Computed values

finite-field PBEsol predicts that those unreacted Si-H bonds that were held in place (9 per cell) around the step SiH4(g) → SiH3* + H* (at two bonded surface atoms (bare Ge and bare Ge)) on Si(110) surface with all other sites capped by H (cell area 1.3 nm²) (remark: not checked against measurements; each bond is taken as a local mode) has a total IR absorption intensity of these bonds' stretches in the step's initial state (E-field along the surface normal) of 65 km/mol. finite-field PBEsol predicts that those unreacted O-H bonds that were held in place (4 per cell) around the step Hf-O-H* + GaMe3 → Hf-O-GaMe2* + CH4 (earlier: HfCl4 binds at O-H and loses Cl as HCl, then H2O replaces the grafted group's Cl with OH, releasing HCl (three times)) on hydroxylated (101) face of α-cristobalite SiO2 with 4.9 OH nm⁻² present as single silanols (cell area 1.6 nm²) (remark: not checked against measurements; the product may have lower forms; each bond is taken as a local mode) has a ΣI_IR of their stretches (after the step, E ∥ surface normal) of 32 km/mol. finite-field PBEsol gives those unreacted Ge-H bonds that were held in place (5 per cell) around the step Ge-H* + MoO2Cl2 → Ge-MoO2Cl* + HCl on Ge(100)-(2×1), with one H on each dimer atom (1.3 nm² cell) (remark: not checked against measurements; the product may have lower forms; each bond is taken as a local mode) a ΣI_IR of their stretches (after the step, E ∥ surface normal) of 58 km/mol. finite-field PBEsol gives those unreacted N-H bonds that were held in place (16 per cell) around the step N-H* + HfCl4 → N-HfCl3* + HCl on β-Si3N4(0001) with 6.0 NH2 and 6.0 NH per nm² (1.5 nm² cell) (remark: not checked against measurements; each bond is taken as a local mode) a total IR absorption intensity of these bonds' stretches in the step's initial state (E-field along the surface normal) of 164 km/mol. finite-field PBEsol gives those unreacted O-H bonds that were held in place (7 per cell) around the step O-H* + SiMe3(NMe2) → O-SiMe3* + HNMe2 on a-Al2O3 with 7.2 surface OH sites per nm² (cell area 1.1 nm²) (remark: not checked against measurements; one small patch, and a learned potential made the glass; the product may have lower forms; each bond is taken as a local mode) a ΣI_IR of their stretches (after the step, E ∥ surface normal) of 219 km/mol. finite-field PBEsol predicts that those unreacted O-H bonds that were held in place (3 per cell) around the step O-H* + SiH3(NSi2H6) → O-SiH3* + disilazane on (-111) facet of monoclinic HfO2 hydroxylated to 2.3 terminal and 2.3 bridging OH sites per nm² (cell area 1.3 nm²) (remark: not checked against measurements; the product may have lower forms; each bond is taken as a local mode) has a ΣI_IR of their stretches (after the step, E ∥ surface normal) of 59 km/mol.